Computed values

r²SCAN+U and HSE06 predicts that MnNbMoO6 [P42nm] (remark: signs depend on the cell's orientation) has a piezoelectric strain coefficient d15 of 64.6 pC/N, a piezoelectric strain coefficient d31 of -2.0 pC/N and a piezoelectric strain coefficient d33 of 3.8 pC/N.

r²SCAN gives Sn2O(SO4) [P-421c, no. 114] (remark: signs depend on the cell's orientation) a piezoelectric strain coefficient d14 of -9.0 pC/N and a piezoelectric strain coefficient d36 of 7.0 pC/N.